| Compound | Case | Theory | Remark | Saddle-point distance R(Zr···Si) of the bond formed in the reaction [Å] | Saddle-point distance R(Cl···Si) of the bond formed in the reaction [Å] | TS bond length of the scissile Zr-Cl bond [Å] |
|---|---|---|---|---|---|---|
| bare Si(100), with buckled dimers (p(2×2)) | reaction ZrCl4 → ZrCl3* + Cl* (dissociative adsorption), slab area 1.18 nm² per cell | r2SCAN+rVV10 | the saddle covers only a later part of the step | 2.69 | 2.12 | 3.37 |